First-principles data

According to r2SCAN, Ca2O3Zn in Cc, no. 9 has a D_calc of 3.493 g/cm³, a nearest-neighbor distance averaged over all atoms of 2.070 angstrom, a unit-cell edge length a of 6.072 angstrom, a lattice constant b of 10.56 angstrom, a lattice parameter c of 6.044 angstrom and a lattice parameter β (conventional cell) of 108.3 degrees.

At the r2SCAN level, C3SiTaTi in P3m1, no. 156 shows a D_calc of 6.446 g/cm³, a nearest-neighbor distance averaged over all atoms of 1.971 angstrom, a unit-cell edge length a of 3.248 angstrom, a lattice parameter c of 8.261 angstrom and an avg. NN distance at the Ta site (4 neighbors) of 2.056 angstrom.

At the r2SCAN level, Co2Mo in Fd-3m, no. 227 shows a D_calc of 9.594 g/cm³, a nearest-neighbor distance averaged over all atoms of 2.492 angstrom, a unit-cell edge length a of 6.665 angstrom and an avg. NN distance at the Mo site (16 neighbors) of 2.794 angstrom.

According to r2SCAN, AlGa5N2P4 in P3m1, no. 156 has a D_calc of 4.240 g/cm³, a nearest-neighbor distance averaged over all atoms of 2.164 angstrom, a unit-cell edge length a of 3.649 angstrom, a lattice parameter c of 17.92 angstrom and an avg. NN distance at the P site (4 neighbors) of 2.303 angstrom.